Calculated properties

methylated a-SiO2 (SiOCH model) with 2.8 Si-CH3 and 1.4 OH per nm², reaction O-H* + SiH(NMe2)3 → O-SiH(NMe2)2* + HNMe2 (SiH(NMe2)3 = tris(dimethylamino)silane), 1.45 nm² surface unit cell, gas-phase pressure of 10 Pa / transition-state theory on HSE06-D3(BJ)//r²SCAN+rVV10 (remark: r2SCAN+rVV10 missed its lab check on sticking probabilities; a higher saddle may lie on the way; one patch of a glass that a learned potential made; the slab may have a lower form) / log10 of the net rate per site in s⁻¹, ignoring competing reactions (150 °C): -0.1 / log10 of the net rate per site in s⁻¹, ignoring competing reactions (250 °C): -0.7 / log10 of the net rate per site in s⁻¹, ignoring competing reactions (350 °C): -1.1 / log10 of the net rate per site in s⁻¹, ignoring competing reactions (450 °C): -1.4
bare W(110) surface, reaction Hf(NMe2)4 → C8H23HfN4* + H* (by C-H scission; Hf(NMe2)4 = tetrakis(dimethylamido)hafnium) at a full inhibitor layer of HCOOH (bound by HCOOH → CHO2* + ½ H2; 7.4 per nm²), less one molecule per cell,, 1.48 nm² surface unit cell, gas-phase pressure of 10 Pa / transition-state theory on optB88-vdW//r²SCAN+rVV10 (remark: not checked against measurements; assumes that the H is carried off; with estimated vibrations) / log10 of the net rate per site in s⁻¹, ignoring competing reactions (150 °C): -6.4 / log10 of the net rate per site in s⁻¹, ignoring competing reactions (250 °C): -6.5 / log10 of the net rate per site in s⁻¹, ignoring competing reactions (350 °C): -6.5
amorphous Si3N4 with 4.3 NH2 and 4.3 NH per nm², reaction C7H5O2* + H* → PhCOOH at a full inhibitor layer of benzoic acid (bound by PhCOOH + NH2* → C7H5O2* + NH3; 4.3 per nm²), 1.16 nm² cell / transition-state theory on ωB97M-V//r²SCAN+rVV10 (remark: r2SCAN+rVV10 missed its lab check on layers' densities and losses; its edge-sharing tetrahedra may be unusually reactive; one patch of a glass that a learned potential made; other bonds change too; the loss may only thin the layer; the saddle may be that of another motion; the slab has a lower form) / log10 of the net rate per site in s⁻¹, ignoring competing reactions (150 °C): -25.6 / log10 of the net rate per site in s⁻¹, ignoring competing reactions (250 °C): -17.1 / log10 of the net rate per site in s⁻¹, ignoring competing reactions (350 °C): -11.3 / log10 of the net rate per site in s⁻¹, ignoring competing reactions (450 °C): -7.1
bare TiN(100), reaction Mo(cht)(CO)3 → Mo(cht)(CO)2* + CO* (Mo(cht)(CO)3 = tricarbonyl(cycloheptatriene)molybdenum) at a full inhibitor layer of butanethiol (bound by BuSH → C4H9S* + ½ H2; 5.6 per nm²), 1.78 nm² cell, gas at 10 Pa / transition-state theory on r²SCAN+rVV10 (remark: not checked against measurements; from a constrained structure, not a true saddle; its electronic state is in doubt; the final products' energy is unknown; the reference layer relaxed to a lower form; with estimated vibrations) / log10 of the net rate per site in s⁻¹, ignoring competing reactions (150 °C): -80.9 / log10 of the net rate per site in s⁻¹, ignoring competing reactions (250 °C): -66.1 / log10 of the net rate per site in s⁻¹, ignoring competing reactions (350 °C): -56.0
bare Cu(111), reaction [C2H3O2]* + Ru(dmbd)(CO)3 → [C2H3O2]Ru(dmbd)(CO)2* + CO (Ru(dmbd)(CO)3 = tricarbonyl(2,3-dimethylbutadiene)ruthenium) at a full inhibitor layer of acetic acid (bound by AcOH → C2H3O2* + ½ H2; 6.7 per nm²), 1.48 nm² cell, gas at 10 Pa / transition-state theory on r²SCAN+rVV10 (remark: not checked against measurements; an unconfirmed saddle; with estimated vibrations) / log10 of the net rate per site in s⁻¹, ignoring competing reactions (150 °C): -23.2 / log10 of the net rate per site in s⁻¹, ignoring competing reactions (250 °C): -19.5 / log10 of the net rate per site in s⁻¹, ignoring competing reactions (350 °C): -16.9
bare Ru(0001) surface, reaction Hf(NEtMe)4 → Hf(NEtMe)3* + NEtMe* (Hf(NEtMe)4 = tetrakis(ethylmethylamido)hafnium) at a full inhibitor layer of aniline (bound by aniline → C6H6N* + ½ H2; 1.9 per nm²), 1.57 nm² surface unit cell, gas-phase pressure of 10 Pa / transition-state theory on optB88-vdW//r²SCAN+rVV10 (remark: not checked against measurements; the product can fall back, so it assumes a further step that takes 1 s; with estimated vibrations) / log10 of the net rate per site in s⁻¹, ignoring competing reactions (150 °C): -11.8 / log10 of the net rate per site in s⁻¹, ignoring competing reactions (250 °C): -10.9 / log10 of the net rate per site in s⁻¹, ignoring competing reactions (350 °C): -11.3
amorphous HfO2 with 6.7 OH per nm², reaction C4H12NOSi* + H* → C4H13NOSi at a full inhibitor layer of bis(dimethylamino)dimethylsilane (bound by SiMe2(NMe2)2 + H* → SiC4H12N* + C2H7N; 1.7 per nm²), 1.19 nm² cell / transition-state theory on rev-vdW-DF2//r²SCAN+rVV10 (remark: r2SCAN+rVV10 missed its lab check on layers' densities and losses; one patch of a glass that a learned potential made) / log10 of the net rate per site in s⁻¹, ignoring competing reactions (150 °C): -9.0 / log10 of the net rate per site in s⁻¹, ignoring competing reactions (250 °C): -3.6 / log10 of the net rate per site in s⁻¹, ignoring competing reactions (350 °C): 0.0 / log10 of the net rate per site in s⁻¹, ignoring competing reactions (450 °C): 2.6
bare TiSi2(001) in the C54 phase, reaction MoCl5 → MoCl4* + Cl* at a full inhibitor layer of butylphosphonic acid (bound by BuPO3H2 → PC4H10O3* + H*; 3.8 per nm²), less one molecule per cell,, 1.57 nm² surface unit cell, gas-phase pressure of 10 Pa / transition-state theory on optB88-vdW//r²SCAN+rVV10 (remark: not checked against measurements; an unconfirmed saddle; other bonds change too; the adsorbed precursor is ionized, so this holds only at about one per cell; the slab has a lower form; with estimated vibrations) / log10 of the net rate per site in s⁻¹, ignoring competing reactions (250 °C): 4.1 / log10 of the net rate per site in s⁻¹, ignoring competing reactions (400 °C): 4.1 / log10 of the net rate per site in s⁻¹, ignoring competing reactions (550 °C): 4.0
a-InGaZnO4 (6.9 OH/nm²), reaction O-H* + HfCl4 → O-HfCl3* + HCl at a full inhibitor layer of aniline (bound by aniline + OH* → C6H6N* + H2O; 4.3 per nm²), 1.16 nm² surface unit cell, gas-phase pressure of 10 Pa / transition-state theory on HSE06-D3(BJ)//r²SCAN+rVV10 (remark: not checked against measurements; from a constrained structure, not a true saddle; one patch of a glass that a learned potential made; the slab has a lower form; the top may be a constrained point on the way into the layer; with estimated vibrations) / log10 of the net rate per site in s⁻¹, ignoring competing reactions (150 °C): -13.2 / log10 of the net rate per site in s⁻¹, ignoring competing reactions (250 °C): -11.1 / log10 of the net rate per site in s⁻¹, ignoring competing reactions (350 °C): -9.6
bare Mo(110) surface, reaction MoO2(acac)2 → C10H13MoO6* + H* (by C-H scission; MoO2(acac)2 = bis(acetylacetonato)dioxomolybdenum) at a full inhibitor layer of (dimethylamino)trimethylsilane (bound by SiMe3(NMe2) → SiC5H14N* + ½ H2; 2.0 per nm²), 1.54 nm² surface unit cell, gas-phase pressure of 10 Pa / transition-state theory on optB88-vdW//r²SCAN+rVV10 (remark: not checked against measurements; a higher saddle may lie on the way; an unconfirmed saddle; the inhibitors move aside, over an unknown barrier; with estimated vibrations) / log10 of the net rate per site in s⁻¹, ignoring competing reactions (150 °C): 4.2 / log10 of the net rate per site in s⁻¹, ignoring competing reactions (250 °C): 4.1 / log10 of the net rate per site in s⁻¹, ignoring competing reactions (350 °C): 4.1
amorphous TiO2 with 4.1 OH per nm², reaction [C4H9S]* + Ti(NMe2)4 → NMe2* + [C4H9S]Ti(NMe2)3 (Ti(NMe2)4 = tetrakis(dimethylamido)titanium) at a full inhibitor layer of butanethiol (bound by BuSH + OH* → C4H9S* + H2O; 2.7 per nm²), less one molecule per cell,, 1.46 nm² cell, gas at 10 Pa / transition-state theory on rev-vdW-DF2//r²SCAN+rVV10 (remark: not checked against measurements; no saddle was found; one patch of a glass that a learned potential made; the adsorbed product is only the whole precursor, with a bridging ligand; the products lie above the transition state; with estimated vibrations) / log10 of the net rate per site in s⁻¹, ignoring competing reactions (150 °C): 2.9 / log10 of the net rate per site in s⁻¹, ignoring competing reactions (250 °C): 3.1 / log10 of the net rate per site in s⁻¹, ignoring competing reactions (350 °C): 3.1
a-Al2O3 (7.2 OH/nm²), reaction Mo(CO)6 → Mo(CO)5* + CO at a full inhibitor layer of benzenethiol (bound by PhSH + OH* → C6H5S* + H2O; 2.7 per nm²), 1.11 nm² surface unit cell, gas-phase pressure of 10 Pa / transition-state theory on ωB97M-V//r²SCAN+rVV10 (remark: not checked against measurements; an unconfirmed saddle; one patch of a glass that a learned potential made; the slab has a lower form; with estimated vibrations) / log10 of the net rate per site in s⁻¹, ignoring competing reactions (150 °C): -21.8 / log10 of the net rate per site in s⁻¹, ignoring competing reactions (250 °C): -17.7 / log10 of the net rate per site in s⁻¹, ignoring competing reactions (350 °C): -14.9
Cu2O(100) with 5.6 bridging OH per nm² (a model of copper's native oxide), carrying the product of Mo(CO)6 → Mo(CO)5* + CO, reaction Mo(CO)5* + H2 → Mo(CO)5(H2) (which leaves the surface), 1.43 nm² cell, gas at 10 Pa / transition-state theory on HSE06-D3(BJ)//r²SCAN+rVV10 (remark: not checked against measurements; a structure isn't fully relaxed; an upper limit; the final products' energy is unknown) / log10 of the net rate per site in s⁻¹, ignoring competing reactions (150 °C): -5.4 / log10 of the net rate per site in s⁻¹, ignoring competing reactions (250 °C): -3.7 / log10 of the net rate per site in s⁻¹, ignoring competing reactions (350 °C): -2.5 / log10 of the net rate per site in s⁻¹, ignoring competing reactions (450 °C): -1.6